First-principles data

formula; space group; method; elastic constant (C46) [GPa]
Ba2Ru3B5; C2; r2SCAN; 6.4